First-principles data

tetragonal perovskite barium titanate, -1.5% uniaxial strain along [001] by PBEsol -> average electron effective mass 0.62 m_0; vs lab value: BaTiO3 (P4mm): electron mass = 6.5 m_e (n-type)